DFT results

Q: What does hybrid DFT (HSE06) give for the (10$\bar{1}$1) surface plane of Na2 P2 Th1 (P$\bar{3}$m1) (10.1-Å-thick slab)?
A: The EA is 1.97 eV.